## YIn2SnSe4 (P2/m, monoclinic)
r2SCAN+rVV10 results
permittivity at 633 nm (ε1): 14
permittivity at 633 nm (ε2): 7.5

## Hf3ZrN2 (C2/m, monoclinic)
DFT (r2SCAN) results
permittivity at 633 nm (ε1): 5.7
permittivity at 633 nm (ε2): 14

## La2Y2CBi2 (I4/mmm, tetragonal)
r2SCAN+rVV10 results
permittivity at 633 nm (ε1): 8.2
permittivity at 633 nm (ε2): 7.7

## La2Rh2Cu (C2/c)
DFT (r2SCAN) results
permittivity at 633 nm (ε1): 2.9
permittivity at 633 nm (ε2): 22

## La2Ir4AlGe3 (P-4m2, tetragonal)
DFT (r2SCAN) results
permittivity at 633 nm (ε1): 2.5
permittivity at 633 nm (ε2): 15

## L12 La3In (Pm-3m, cubic)
DFT (r2SCAN) results
permittivity at 633 nm (ε1): -12
permittivity at 633 nm (ε2): 25

## FePdPt2 (R3m, rhombohedral)
DFT (r2SCAN) results
permittivity at 633 nm (ε1): -11
permittivity at 633 nm (ε2): 22

## V6IrSb (Pm-3, cubic)
DFT (r2SCAN) results
permittivity at 633 nm (ε1): -3.0
permittivity at 633 nm (ε2): 36

## ScAg4In (P6/mmm, hexagonal)
DFT (r2SCAN) results
permittivity at 633 nm (ε1): -6.7
permittivity at 633 nm (ε2): 7.9

## YZrAg (Cmcm, orthorhombic)
DFT (r2SCAN) results
permittivity at 633 nm (ε1): -3.3
permittivity at 633 nm (ε2): 20

## Ca2Ir2In3Ga (Cm)
DFT (r2SCAN) results
permittivity at 633 nm (ε1): -2.8
permittivity at 633 nm (ε2): 16

## BaRhIn3Sn (Pmma, orthorhombic)
DFT (r2SCAN) results
permittivity at 633 nm (ε1): -3.0
permittivity at 633 nm (ε2): 25

## Y5Mg4Al (P4/mmm, tetragonal)
DFT (r2SCAN) results
permittivity at 633 nm (ε1): -2.1
permittivity at 633 nm (ε2): 17

## TcAl6 (Cmcm, orthorhombic)
DFT (r2SCAN) results
permittivity at 633 nm (ε1): 13
permittivity at 633 nm (ε2): 31

## La4IrPd (P21/m)
DFT (r2SCAN) results
permittivity at 633 nm (ε1): -7.2
permittivity at 633 nm (ε2): 14

## ScRh2IrB (P4/mmm)
DFT (r2SCAN) results
permittivity at 633 nm (ε1): 17
permittivity at 633 nm (ε2): 26

## SrCoZn2Ga (P4/mmm, tetragonal)
DFT (r2SCAN) results
permittivity at 633 nm (ε1): 12
permittivity at 633 nm (ε2): 24

## Ca2Zn3In (Fmmm, orthorhombic)
DFT (r2SCAN) results
permittivity at 633 nm (ε1): -14
permittivity at 633 nm (ε2): 9.8

## MgSc5S6 (C2/m, monoclinic)
DFT (r2SCAN) results
permittivity at 633 nm (ε1): -4.9
permittivity at 633 nm (ε2): 2.3

## Ta6WRu5 (Immm, orthorhombic)
DFT (r2SCAN) results
permittivity at 633 nm (ε1): 11
permittivity at 633 nm (ε2): 25

## NbIrZn (Cmcm)
DFT (r2SCAN) results
permittivity at 633 nm (ε1): 4.5
permittivity at 633 nm (ε2): 23

## Sc4Pt5Zn (P4/mmm, tetragonal)
DFT (r2SCAN) results
permittivity at 633 nm (ε1): -6.4
permittivity at 633 nm (ε2): 9.0

## Ni2IrPdSi2 (P4mm)
DFT (r2SCAN) results
permittivity at 633 nm (ε1): 5.2
permittivity at 633 nm (ε2): 21

## Nb2Ge (I4/mmm, tetragonal)
DFT (r2SCAN) results
permittivity at 633 nm (ε1): -2.2
permittivity at 633 nm (ε2): 22